Calculated properties

- Na₂O₆SnTe in #148: TPSS calculated E_gap 1.56 eV
- Ag₂Cl₆NaSc in #148, +1% uniaxial strain along [1-100]: r2SCAN+D3(BJ) calculated E_gap 3.30 eV
- Ag₂PdY₃ in #123, at 0.5 GPa: PBEsol calculated E_gap 0.00 eV
- MgZnS2 in I-42d: HISS calculated E_gap 4.51 eV
- Ag5In in P-62m: HISS calculated E_gap 0.00 eV
- BaPb₄SrTe₆ in #12, -1.2% uniaxial strain along [010]: rev-vdW-DF2 calculated E_gap 1.15 eV
- Br₂CY₂ in #166: PBE0 calculated E_gap 2.25 eV
- Ba₃IrO₆ in #12: HSE12s (remark: not the ground state) calculated E_gap 1.96 eV
- Cu₂Si in #71: rVV10 calculated E_gap 0.00 eV
- strontium dioxide in #63, -3% uniaxial strain along [100], other dimensions held: WC calculated E_gap 2.68 eV
- CaPbSr₂Te₄ in #10: HSE06 calculated E_gap 2.76 eV
- Ag₃RbTe₂ in #164, +1.6% biaxial strain in the (0001) plane, other dimensions held: RS-DDH calculated E_gap 2.95 eV
- Ga₅In₂P₇ in #119: HSE06 calculated E_gap 2.10 eV
- AlZr₂ in #140, +3% uniaxial strain along [100]: PBEsol calculated E_gap 0.00 eV [expt.: unstrained AlZr2 (phase not stated): band gap = 0 eV (metallic, no gap)]
- F₆GaNb in #225: PBEsol calculated E_gap 3.08 eV
- Si₆V₂W in #21: r2SCAN+SOC calculated E_gap 0.00 eV
- Ga₃GeSe₂ in #71: HSE06 calculated E_gap 0.00 eV
- ZrCoNiSi2 in I-4m2, -2% uniaxial strain along [001]: OFR2 calculated E_gap 0.00 eV
- Al₃InNP₃ in #8: r²SCAN calculated E_gap 0.96 eV
- Ag₂As₂CaLa in #164: HSE06 calculated E_gap 0.00 eV
- ordered Ge₀.₅Si₀.₅C in #160, at 10 GPa: HSE12s calculated E_gap 0.94 eV
- AuPbBi in P3m1: r²SCAN (remark: doubtful: it relaxed to a cell whose proportions differ from the given one's by over 8%) calculated E_gap 0.00 eV
- Na2LaO6I in R-3: LDA calculated E_gap 2.44 eV
- In2Al3As2Sb3 in R3m: HSE06 calculated E_gap 0.95 eV